{"formula": "reaction Al(CH3CH(CH2)CH3)2I* → Al(CH3CH(CH2)CH3)I* + CH3CH(CH2)CH3* on Al-terminated θ-CuAl2(001)", "xc": "harmonic transition-state theory on RPBE//rev-vdW-DF2", "remark": "an earlier saddle may be higher; no saddle was found on the path", "log10 of the forward rate constant in s⁻¹ (200 °C)": 11.0, "log10 of the forward rate constant in s⁻¹ (300 °C)": 11.5, "log10 of the forward rate constant in s⁻¹ (400 °C)": 11.8, "log10 of the backward rate constant in s⁻¹ (300 °C, per site at unit coverages)": 7.5, "log10 of the reaction probability per collision from the gas (300 °C)": -5.2}
{"formula": "an isolated pair of neutral P and Sn atoms", "case": "lowest electronic state found, classical scattering by the repulsive part of the potential, by centre-of-mass energy", "xc": "scalar-relativistic PBE0", "remark": "not checked against measurements", "momentum-transfer cross section (at 100 eV) [Å²]": 4.01, "momentum-transfer cross section (at 300 eV) [Å²]": 2.42, "momentum-transfer cross section (at 1000 eV) [Å²]": 1.27, "momentum-transfer cross section (at 3000 eV) [Å²]": 0.607}
{"formula": "amorphous In-Ga-Zn-O (In:Ga:Zn = 4:1:1)", "case": "O atom (neighbours Ga at 1.86 Å (which has 4 O), Zn at 2.12 Å (4 O), In at 2.16 Å (5 O), Zn at 2.18 Å (4 O); 2.54 Å from the defect) at an O vacancy (charge +2; the missing O was bonded to 1 In, 1 Ga and 2 Zn; nearest metals In at 2.3 Å, Zn at 2.4 Å, Zn at 2.5 Å, Ga at 3.1 Å and Zn at 3.2 Å)", "xc": "LAK ΔSCF on r2SCAN geometries", "remark": "not checked against measurements; a learned potential made the glass; includes a lasting rearrangement of the glass; without the cell's charged background, about 0.2 eV higher per unit of positive charge", "core-level O 1s binding-energy shift (relative to its element's mean in the defect-free film) [eV]": 0.86}
{"formula": "ZnGaInO4", "sg": "P2/m, no. 10", "case": "N_{O} center, Ga and Zn ordered in rows, charge +1, spin 1, on the O site with 2 Ga and 2 Zn at a mean 1.99 Å, about Cs symmetry, nucleus: N with 1 Ga at 1.95 Å and 2 Zn at 2.04 to 2.05 Å, part of the defect and with the most spin", "xc": "HSE", "remark": "this charge is never the stable one", "net p spin on the atom (in its PAW sphere) [electrons]": 1.011}
{"formula": "a-WO3 with 4.1 OH/nm² (W native oxide model)", "case": "reaction O-[C3H9Si]* + Ru(EtCp)2 → O-Ru(EtCp)* + [C3H9Si]EtCp (Ru(EtCp)2 = bis(ethylcyclopentadienyl)ruthenium) at a full inhibitor layer of (dimethylamino)trimethylsilane (bound by SiMe3(NMe2) + H* → SiC3H9* + C2H7N; 2.7 per nm²), supercell area 1.46 nm², p_gas = 10 Pa", "xc": "transition-state theory on HSE06-D3(BJ)//r2SCAN+rVV10", "remark": "not checked against measurements; from a constrained structure, not a true saddle; one patch of a glass that a learned potential made; the final products' energy is unknown; with estimated vibrations", "log10 of the net rate per site in s⁻¹, ignoring competing reactions (150 °C)": -57.9, "log10 of the net rate per site in s⁻¹, ignoring competing reactions (250 °C)": -47.1, "log10 of the net rate per site in s⁻¹, ignoring competing reactions (350 °C)": -39.7}
{"formula": "strontium–molybdenum neutral-atom pair in isolation", "case": "state: lowest found, energy reference: free atoms", "xc": "scalar-relativistic CCSD(T)", "remark": "not checked against measurements", "interaction energy (1.5 Å apart) [eV]": 23.35, "interaction energy (1.6 Å apart) [eV]": 15.05, "interaction energy (1.8 Å apart) [eV]": 6.355, "interaction energy (2.6 Å apart) [eV]": 0.432, "interaction energy (2.8 Å apart) [eV]": -0.081, "interaction energy (3 Å apart) [eV]": -0.356}
{"formula": "TiSi2", "sg": "Fddd", "case": "Br trapped at a vacancy of Ti, Br next to 4 Ti and 10 Si, one Si atom moved from its own site to a site of Ti, including the vacancy's formation, Br taken from Br2 gas, removed Ti referred to the pure element", "xc": "PBEsol on rescaled r2SCAN geometries", "remark": "not checked against measurements", "solution energy (without zero-point energy) [eV]": 5.08, "solution energy (with zero-point energy from r2SCAN) [eV]": 5.10}
{"formula": "GaN (wurtzite), Zn content 8.33% and Hf content 8.33% of cation sites", "case": "(0001) film, 0% biaxial strain, one Ga40Zn4Hf4N48 SQS", "xc": "r²SCAN", "remark": "not checked against measurements", "longitudinal sound speed along c at open circuit [km/s]": 7.25}
{"formula": "the reaction 4/9 CoAl(s) + AlH(CH3)2(g) → 2/9 Co2Al5(s) + 1/12 Al4C3(s) + 7/4 CH4(g)", "xc": "rev-vdW-DF2", "remark": "this method missed its lab check, putting depositions too far uphill", "electronic reaction energy [eV]": -1.83, "reaction free energy with each gas at 1 bar (200 °C) [eV]": -1.82, "reaction free energy with each gas at 1 bar (300 °C) [eV]": -1.85, "reaction free energy with each gas at 1 bar (400 °C) [eV]": -1.86}
{"formula": "(100) surface of β-ZrF4 with one ZrF4 unit added", "case": "ligand transfer F* + Hacac → acac* + HF, which hands acac to the added Zr atom (originally bonded to 6 F), 1.54 nm² surface cell", "xc": "RPBE//r2SCAN+rVV10", "remark": "not checked against measurements", "adsorption energy before reaction (negative if bound) [eV]": 0.21, "reaction energy (from the separated reactants to the separated products, in the surface's lowest form found) [eV]": -0.10}
{"formula": "CsCl-type PtSc", "case": "crystal structure from r2SCAN", "xc": "GGA-PBEsol", "remark": "the lattice has imaginary phonons at 295 K in one or more functionals", "product ρλ of resistivity and mean free path (constant mean free path) [×10⁻¹⁶ Ω m²]": 7.34}
{"formula": "monoclinic HfO2", "sg": "P21/c, no. 14", "case": "B_{Hf} center, spin state with total moment 1 μB for defect charge 0 and 0 μB for defect charge -1", "xc": "HSE", "remark": "it has rearranged away from the named sites; the host also self-traps holes; such energies were too low in their lab check", "vertical photoionization energy (hole release from charge 0) [eV]": 2.38}
{"formula": "gas-phase reaction GeH3Br → GeH3 + Br", "xc": "ωB97M-V//PBE0-D3(BJ)", "bond dissociation enthalpy at 298 K [kJ/mol]": 331.9, "Gibbs energy of reaction at 298 K and 1 bar [kJ/mol]": 293, "Gibbs energy of reaction at 500 K and 1 bar [kJ/mol]": 267, "Gibbs energy of reaction at 700 K and 1 bar [kJ/mol]": 241}
{"formula": "gas-phase reaction SiCl(CH3)3 + Si(OH)3(Si(OH)3) → Si(CH3)3(Si(OH)3) + SiCl(OH)3", "case": "second reactant: a molecular model of an oxygen vacancy, which is an Si-Si bond; surface modeled: silica", "xc": "transition-state theory with Eckart tunneling on PW6B95-D3(BJ)//ωB97X-D3(BJ)", "remark": "not checked against measurements; another of the model's groups binds in the highest saddle, which may lie too low", "log10 of the rate constant in cm³ molecule⁻¹ s⁻¹ (100 °C, high-pressure limit)": -44.2, "log10 of the rate constant in cm³ molecule⁻¹ s⁻¹ (200 °C, high-pressure limit)": -38.5, "log10 of the rate constant in cm³ molecule⁻¹ s⁻¹ (300 °C, high-pressure limit)": -34.7, "log10 of the rate constant in cm³ molecule⁻¹ s⁻¹ (400 °C, high-pressure limit)": -32.0}
{"formula": "AlN (wurtzite), Ca content 8.33% and Hf content 8.33% of cation sites", "case": "(0001) film, +3% biaxial strain, one Al40Ca4Hf4N48 SQS", "xc": "r²SCAN", "remark": "not checked against measurements", "static permittivity perpendicular to c (at fixed strain)": 9.37, "static permittivity along c (at fixed strain)": 12.01}
{"formula": "reaction Ti(N(CH3)2)2(NH)Cl* → Ti(N(CH3)2)2Cl* + NH* on N/Ti-terminated TiN(100)", "xc": "optB88-vdW//rev-vdW-DF2", "remark": "the same calculation in rev-vdW-DF2 missed its lab check", "activation barrier from the adsorbed reactant [eV]": 2.69}
{"formula": "(Na, Ga) co-doped layered hexagonal ZnO with 25% Na and 25% Ga on the cation sites, layers held flat", "case": "relaxed lattice parameters and positions (zero stress), one Zn24Na12Ga12O48 SQS, no configurational averaging", "xc": "GGA-PBEsol", "remark": "not checked against measurements", "lattice constant a [Å]": 3.527, "lattice constant c [Å]": 4.376}
{"formula": "gas-phase reaction Ga(iPr-amd) → Ga + iPr-amd", "case": "iPr-amd: N,N'-diisopropylacetamidinato", "xc": "PBE0-D3(BJ)", "remark": "not checked against measurements", "bond dissociation enthalpy at 298 K [kJ/mol]": 347.7, "reaction entropy at 298 K and 1 bar [J/(mol K)]": 124}
{"formula": "Si on a Sc site at the Σ3 (112)[1-10] symmetric tilt grain boundary of L1_2-ordered Al3Sc", "case": "solute coverage of one atom per 1.64 nm²", "xc": "GGA-PBEsol", "remark": "not checked against measurements; the cut leaves faces that lie above the crystal's plain ones", "Rice-Wang change in the work of separation per solute atom (negative if embrittling) (solute at its most stable site on either fracture surface) [eV]": -0.98}
{"formula": "amorphous GaZnO_x (Ga/Zn = 2/1)", "case": "O atom (of a hydroxyl; neighbours Zn at 1.95 Å (which has 4 O), Zn at 2.04 Å (2 O), Zn at 2.08 Å (5 O); H at 0.995 Å; 0.99 Å from the defect) at interstitial H (charge -1; as a hydroxyl; nearest metals Zn at 2.4 Å, Zn at 2.5 Å, Zn at 2.6 Å, Zn at 2.8 Å and Ga at 2.8 Å)", "xc": "LAK on r2SCAN geometries", "remark": "such values missed their lab check; a learned potential made the glass; metals trap two of the electrons, and in HSE06 such forms are almost never as stable as charge +1; includes a lasting rearrangement of the glass", "quadrupole coupling C_Q of ¹⁷O [MHz]": -4.48, "field-gradient asymmetry η": 0.14}
{"formula": "LiPtIn2", "sg": "Fm-3m", "case": "r2SCAN structure", "xc": "GGA-PBEsol", "ballistic conductance per area (across the (001) plane) [×10¹⁵ S/m²]": 0.631, "ballistic conductance per area (across the (110) plane) [×10¹⁵ S/m²]": 0.618, "ballistic conductance per area (across the (111) plane) [×10¹⁵ S/m²]": 0.638}
{"formula": "amorphous GaZnO_x (Ga/Zn = 1/1)", "case": "O atom (bonded to 1 Ga and 3 Zn; 3.28 Å from the defect) at an O vacancy (charge 0; the missing O was bonded to 1 Ga and 2 Zn; nearest metals Ga at 1.4 Å, Zn at 1.6 Å, Zn at 2.2 Å, Ga at 3.1 Å and Ga at 3.5 Å)", "xc": "r²SCAN", "remark": "such values missed their lab check; a learned potential made the glass", "quadrupole coupling C_Q of ¹⁷O [MHz]": -3.28, "field-gradient asymmetry η": 0.63}
{"formula": "HfN", "sg": "Fm-3m", "case": "Pt on N's site", "xc": "PBEsol on r2SCAN geometries", "remark": "not checked against measurements", "solution energy (against bulk Pt and N2) [eV]": 6.38}
{"formula": "process e⁻ + CuF(NH2) → CuF⁻ + NH2 (DEA, gas phase)", "xc": "CCSD(T)//ωB97X-D3(BJ)", "remark": "not checked against measurements", "thermochemical threshold energy at 0 K [eV]": 1.34}
{"formula": "Mo", "sg": "Im-3m, no. 229", "case": "freestanding 1.34-nm-thick (110)-oriented thin film, conduction along [001] at 300 K, 6 atomic planes thick", "xc": "r²SCAN", "remark": "not checked against measurements", "ballistic conductance per width [G₀/nm]": 23.4, "ballistic conductance per cross-sectional area [×10¹⁵ S/m²]": 1.35, "ratio to the bulk's ballistic conductance per area": 1.10, "ratio to the bulk's conductivity (at the same constant relaxation time)": 0.966}
{"formula": "Mo2BC", "sg": "Cmcm, no. 63", "case": "after r2SCAN structural relaxation, unit cell with c < a < b", "xc": "r²SCAN", "remark": "the lattice has imaginary phonons at 295 K in one or more functionals", "product ρλ of resistivity and mean free path (constant mean free path, along a) [×10⁻¹⁶ Ω m²]": 8.72, "product ρλ of resistivity and mean free path (constant mean free path, along b) [×10⁻¹⁶ Ω m²]": 23.5, "product ρλ of resistivity and mean free path (constant mean free path, along c) [×10⁻¹⁶ Ω m²]": 9.06, "product ρλ of resistivity and mean free path (constant mean free path, from the conductivity's mean over directions) [×10⁻¹⁶ Ω m²]": 11.2}
{"formula": "bilayer of α-In2Se3-type Ga2S3 (fourfold side up) on α-In2Se3-type Ga2S3 (fourfold side down) in AbBcA BcAaB stacking", "case": "stacking listed bottom to top, anions in uppercase", "xc": "rev-vdW-DF2", "remark": "not checked against measurements; sensitive to the choice of valence shells", "interlayer spacing between the facing atomic planes [Å]": 3.023}
{"formula": "non-crystalline In2O3", "case": "In atom (bonded to 6 O; 3.74 Å from the defect) at interstitial H (charge -1; as H on metal; nearest metals In at 1.9 Å, In at 2.0 Å, In at 2.8 Å, In at 2.8 Å and In at 3.3 Å)", "xc": "LAK on r2SCAN geometries", "remark": "such values missed their lab check, which had only other elements; a learned potential made the glass; usually not the lowest form at this charge; the sign means little, as η is near 1", "quadrupole coupling C_Q of ¹¹⁵In [MHz]": -257}
{"formula": "gas-phase ion-pair dissociation e⁻ + SiH2Br2 → SiHBr2⁺ + H⁻ + e⁻", "xc": "B2GP-PLYP-D3(BJ)//ωB97X-D3(BJ)", "remark": "not checked against measurements", "thermochemical threshold energy at 0 K [eV]": 10.78}
{"formula": "glassy GeS2", "case": "one He atom, lowest-energy solute site in one amorphous cell, centred 3.34 Å from the nearest atom of the solute-free host, minimum solute–host separation r(He–Ge) = 3.36 Å", "xc": "r2SCAN+rVV10", "remark": "not checked against measurements; a learned potential made the glass", "solution energy (from the free gas, negative if bound) [eV]": -0.02, "zero-point correction to the solution energy [eV]": 0.02}
{"formula": "reaction Ni(iPr-dad)2* → Ni(CH3CH(CH3)NCHCHNC(CH3)CH3)(iPr-dad)* + H* on Ni/Si-terminated NiSi(111)", "case": "iPr-dad: 1,4-diisopropyl-1,4-diazabutadiene", "xc": "harmonic transition-state theory on rev-vdW-DF2", "remark": "this method missed its lab check on barriers", "log10 of the forward rate constant in s⁻¹ (200 °C)": 9.3, "log10 of the forward rate constant in s⁻¹ (300 °C)": 10.0, "log10 of the forward rate constant in s⁻¹ (400 °C)": 10.6, "log10 of the backward rate constant in s⁻¹ (300 °C, per site at unit coverages)": -14.5, "log10 of the reaction probability per collision from the gas (300 °C)": 0.0}
{"formula": "the gas-phase dissociative electron attachment e⁻ + PH2(NEt2) → PH2⁻ + NEt2", "xc": "CCSD(T)//ωB97X-D3(BJ)", "remark": "not checked against measurements", "thermochemical threshold energy at 0 K [eV]": 1.54}